{"formula": "strontium zinc oxide Sr2Zn3O5", "sg": "Immm, orthorhombic", "case": "(010) facet", "xc": "r2SCAN", "ionisation energy [eV]": 4.41}
{"formula": "KTi5TaSi10As2", "sg": "Imm2, orthorhombic", "xc": "r2SCAN", "mean atomic volume [Å3/atom]": 16.1}
{"formula": "ScHf4Ir2Cu3Sn5", "sg": "C2, monoclinic", "xc": "r2SCAN", "calculated VBM–CBM gap [eV]": 0.17}
{"formula": "zirconium monosulfide", "sg": "C2/m, monoclinic", "case": "(101) facet", "xc": "r2SCAN", "E_vac − EF [eV]": 3.60}
{"formula": "barium lead fluoride BaPb2F6", "sg": "Immm, orthorhombic", "xc": "r2SCAN+U", "shear modulus of elasticity [GPa]": 24, "elastic modulus [GPa]": 64}
{"formula": "intermetallic Sc4Ru3Ga", "sg": "Im-3m, cubic", "case": "(110) facet", "xc": "r2SCAN", "γ_surf [J/m²]": 1.83}
{"formula": "Zn2ScTi2TaO10", "sg": "Pbcm", "case": "(102) surface", "xc": "r2SCAN", "γ_surf [J/m²]": 0.89}
{"formula": "CuAu-ordered copper aluminum selenide", "sg": "P-4m2, tetragonal", "case": "(001) facet", "xc": "r2SCAN+rVV10", "γ_surf [J/m²]": 0.49}